Crystal, System, Theory, Remark, Shortest C–Si bond length [Å], Maximum bond distance r_max(C–Si) [Å], C–Si bond length to the adsorbate [Å]
bare 4H-SiC(11-20), "surface C atom (bonded to 3 Si, and to Si of the adsorbate; level with the adsorbate-free surface's top heavy atom) beside reacted SiH4 (split into SiH3 (on C) and H (on Si)), coverage 0.93 per nm²", r2SCAN+rVV10, other products may be lower, 1.84, 1.93, 1.84